DFT results

Compound & Symmetry & System & Theory & Remark & Result \\
\hline
Ni3Si4(001) surface & C2/m, no. 12 & 17.9-Å-thick slab & r²SCAN+rVV10 & - & work function φ 4.52 eV \\
ordered TaW0.5Mo2.5 & Fmmm, no. 69 & - & EAM (force field) & - & average volume per atom 16.2 A^3/atom \\
CuGeNO & Pmc21 & - & DFT-r2SCAN & - & average volume per atom 13.2 A^3/atom \\
InBN2 & I-42d & (110) surface, 4.8 Å film & DFT-HSE06 & - & EA 3.70 eV \\
Cu2CdGeS4(100) surface & I-42m, no. 121 & 13.6-Å-thick slab & DFT-r2SCAN & - & VBM depth below vacuum 5.97 eV \\
InGaBi2 & - & (110) film, about 13 Å thick (on the ordered crystal's own axes), with As for the outermost Bi & DFT-r2SCAN & - & work function φ 4.28 eV \\
InCrO3(001) surface & Pnma, no. 62 & 10.3-Å-thick slab & HISS & not the ground state & EA 3.59 eV \\
CsInBr2 & C2/c & neutral In vacancy, 32-atom cell & DFT-HSE06 & - & calculated largest energy gap near the Fermi level 2.372 eV; calculated E_LUMO − E_HOMO 0.000 eV \\
ScNiZn3 & Pm-3m, no. 221 & - & DFT-HSE06 & - & electronic DOS in a window of about ±0.4 eV centered on the Fermi energy 0.431 states/eV per atom \\
ordered GeTe0.5Se0.5 & P4/mmm, no. 123 & - & RPA@r²SCAN & - & mixing energy relative to GeTe and GeSe in the Fm-3m structure 28.45 meV/atom \\
Si4PN3 & C2/m, no. 12 & - & MS-B86bl & - & E_onset (α = 10 μm⁻¹) 2.030 eV; reflectance at 589 nm 27.98 %; index of refraction n for 589 nm light 3.132; Im(ñ) at 589 nm 0.566; index of refraction n for 193 nm light 2.501; Im(ñ) at 193 nm 1.369 \\
RbNiC2N2Cl & I4/mmm, no. 139 & - & DFT-PBEsol & - & largest local magnetic moment (spin contribution) 1.467 μ_B \\
RhPd5(110) surface & P4/mmm, no. 123 & 7.7-Å-thick slab & r²SCAN+D3(BJ)-ATM & - & work function φ 5.10 eV \\
ordered Mo2.5W0.5Ir2Ni & Cm, no. 8 & - & DFT-r2SCAN & - & electronic DOS in a window of about ±0.4 eV centered on the Fermi energy 0.785 states/eV per atom; mixing energy relative to Mo3Ir2Ni and W3Ir2Ni in the P-6m2 structure 0.336 meV/atom \\
Ta3Pd & Pm-3n, no. 223 & Au_Pd, sublattice concentration 1/8 & MS-PBEl & doubtful: it includes the strain energy of another functional's geometry & substitution energy 0.36 eV \\
BaN6 & P21/m, no. 11 & - & DFT-HSE06 & - & calculated largest energy gap near the Fermi level 5.091 eV; calculated E_LUMO − E_HOMO 5.091 eV \\